* a-InGaZnO4 (cooling rate 270 K/ps), In atom (bonded to 5 O; 3.29 Å from the defect) at interstitial H (charge -1; as a hydroxyl; nearest metals Zn at 2.4 Å, Zn at 2.5 Å, Ga at 2.5 Å, Zn at 2.9 Å and Zn at 3.1 Å): r2SCAN (remark: such values missed their lab check, which had only other elements; a learned potential made the glass; metals trap two of the electrons, and in HSE06 such forms are almost never as stable as charge +1) ¹¹⁵In NMR quadrupolar coupling parameter C_Q 224 MHz, EFG asymmetry parameter η 0.42